First-principles data

When Bi₃AlS₆ (space group Cmc2₁, orthorhombic) is calculated with AMSET without the carriers' screening of phonons (r2SCAN's bands fitted to HSE06's, with spin-orbit coupling), the ratio of POP to total scattering rate for holes in the pristine crystal at T = 600 K is 96 %, the p-type power factor anisotropy at 600 K (AMSET, best-axis peak over worst-axis value at the same doping) is 3.0, the maximum p-type power factor along the best axis at 600 K from AMSET is 12.0 μW/(cm K²), the AMSET-predicted p-type electrical conductivity at a carrier density of 10¹⁹ cm⁻³ and T = 600 K is 4 S/cm and the hole mobility at p = 10¹⁹ cm⁻³ and 600 K (AMSET) is 2 cm² V⁻¹ s⁻¹.

When cubic EuF₂ is calculated with r²SCAN (remark: the magnetic order is undecided), the largest site-resolved magnetic moment is 6.78 μB, the saturation magnetic polarisation Js is 1.67 T and the energetic preference for ferromagnetism over the lowest-lying alternative ordering is 1 meV per magnetic atom.

When the Pr₃Pd₄Ge₄(105) surface (space group Immm, orthorhombic) is calculated with r²SCAN, the surface energy γ is 1.17 J/m2.

We ran r2SCAN with the coupling to phonons on InZr₃N₂ (space group P6₃/mmc, hexagonal) and found that its Sommerfeld coefficient γ (r2SCAN, SOC-corrected where applicable) is 11.96 mJ/(mol K²).